Computed values

Crystal & Case & Functional & Remark & Minimum adsorbate–substrate bond length d(Cl–Zr) [Å] & d_max(Cl–Zr) to the surface [Å] & Height above the topmost non-hydrogen atom of the adsorbate-free surface [Å] \\
\hline
bare monoclinic ZrO2(-111) & Cl atom (bonded to 2 Zr of the surface) of reacted AlCl3 (split into AlCl2 (on O and Zr) and Cl (on Zr)), coverage 0.75 per nm² & r2SCAN+rVV10 & other products may be lower & 2.62 & 2.89 & 0.9 \\